N vacancy near the interface of SiO2 on Si3N4 (model 2), at a depth of 4.9 Å in amorphous Si3N4 from interface 2, 3-fold coordinated by Si; HISS (remark: one site in one model; a metastable level in HSE06; the glass itself may hold the carrier; not converged with the cell's size; the same calculation in HSE06 missed its lab check); thermodynamic charge-state transition energy (-1/-2) measured from the valence band top of amorphous Si3N4: 4.92 eV